| compound | space group | functional | formation energy [eV/atom] |
|---|---|---|---|
| C2GaZnZr4 | P-6m2, no. 187 | HSE06 | -0.7 |
| InPOTeSe2 | P1 | r²SCAN | -0.7 |
| As2GaIn5P2Sb2 | C2, no. 5 | r²SCAN | -0.3 |
| InNZr2 | R-3m, no. 166 | RPA@r2SCAN | -1.1 |